Calculated properties

compound & symmetry & case & functional & remark & result & observed \\
\hline
Sc3CoAl5 & Amm2 & neutral Co interstitial, 36-atom cell, from the pure elements & MS-B86bl & doubtful: it includes the strain energy of another functional's geometry & formation enthalpy 0.73 eV & - \\
Ag2CuIn4(100) surface & C2/m, #12 & t_film = 11.9 Å & DFT-LDA & doubtful & workfunction 4.21 eV & - \\
HfMo2Ga2(100) surface & P4/mbm, #127 & t_film = 10.3 Å & HSE & - & theoretical band-gap energy 0.00 eV & - \\
MgY2S4 & Cmc21, #36 & - & GGA-PBEsol & - & theoretical width of the largest electronic gap close to EF 1.149 eV; theoretical E_gap (HOMO-LUMO) 1.149 eV & MgY2S4 (monoclinic): band gap = 2.38 eV \\
La2Pd6P(0001) surface & R-3m, #166 & t_film = 22.6 Å & HSE & doubtful: it includes the strain energy of another functional's geometry & surface energy per unit area 0.92 J m⁻² & - \\
PuNiC2(010) surface & Amm2, #38 & t_film = 4.5 Å & r²SCAN & - & mean density of states in a window of roughly ±0.2 eV centred on EF 0.687 states/eV per atom; spin polarisation of the electronic states near the Fermi level 82.35 %; largest single-site spin moment (m_max) 4.717 μB & - \\
ordered Cs2Te1.5Se1.5 & P1, #1 & - & r²SCAN & - & V/N 42.2 Å^3/atom & - \\
Sr3Au2Sn(101) surface & P4/mmm, #123 & t_film = 14.4 Å & PET-MAD-S 1.6 (machine-learned potential) & - & surface energy per unit area 0.83 J m⁻² & - \\
Sc2ZnSnN4 & Pm, #6 & neutral Sn on the Sc site (site 2 of 2), 32-atom host supercell, chemical potentials taken from the elemental phases & r²SCAN & - & formation enthalpy 4.76 eV & - \\
rhombohedral MoS2 & - & Bi dopant on a Mo site, 1 out of 12 & r²SCAN & - & net spin magnetic moment per cell 1 μB; largest single-site spin moment (m_max) 0.220 μB & - \\
V5Cr4Ni & P4/mmm & (110) surface, 6.1 Å film & PET-OMAD-S (machine-learned potential) & - & surface energy per unit area 2.90 J m⁻² & - \\
ScGeSe3 & Cmc21, #36 & freestanding sheet, 2 monolayers & r2SCAN+rVV10 & - & workfunction 5.69 eV & - \\
Pt3Ni4 & R3m, #160 & - & MEAM (force field) & - & incompressibility 227 GPa & - \\
Ir8Cu2Al5Ga & Amm2 & - & HSE & - & V/N 13.2 Å^3/atom & - \\
CaMg3F8 & Immm, #71 & - & r²SCAN & - & Hill shear modulus 39.06 GPa; aggregate Young's modulus Y (VRH) 102.8 GPa; alloy formation enthalpy from the P42/mnm parent compounds MgF2 and CaF2 32.78 meV per atom; Voigt-Reuss-Hill Poisson ratio ν_VRH 0.316; longitudinal wave velocity of the polycrystalline aggregate 6.912 km s⁻¹; speed of sound (shear waves, polycrystal) 3.585 km s⁻¹ & - \\
CsHS2O7 & P-1 & N substituting for O (site 7 of 7), 1 in 28 & r2SCAN+rVV10 & - & energy of substitution 3.92 eV & - \\